Simulation summary

GeSn2N4 (space group #122)
functional: SevenNet-l3i5 (machine-learned potential)
volume: 13 Å³ per atom

NiAs-type nickel bismuthide
functional: DFT-PBE
volume: 20 Å³ per atom

(10-10) ZrSiC2 surface (space group #186), 8.8 Å film
functional: DFT-PBE
surface energy: 1.4 J/m²

(10-10) molybdenum mononitride surface (space group #194), 12.3 Å film
functional: DFT-PBEsol
mean distance to the nearest neighbour: 2.114 Å
distance between the film's outermost nuclei: 11.21 Å
shortest distance between two atoms: 2.079 Å

Pb4SnSe3Te2 (space group #160)
functional: PBE+rVV10L
calculated smallest direct gap: 0.396 eV

Sn3S2Se4, sheet
functional: DFT-PBEsol
formation energy: -0.4 eV per atom

Nb2WCN2 (space group #38), Bi-for-Nb substitution (BiNb) (next to 2 C and 4 N), 1 in 10
functional: SevenNet-l3i5 (machine-learned potential)
substitution energy: 5.7 eV

(010) BaSbCl surface (space group #9), 5.3 Å film
functional: DFT-PBE
remark: doubtful: the cells may differ in a second way, such as a distortion that only some of them made, so their differences needn't come from the stated change
mean distance to the nearest neighbour: 2.871 Å
distance between the film's outermost nuclei: 6.358 Å
shortest distance between two atoms: 2.680 Å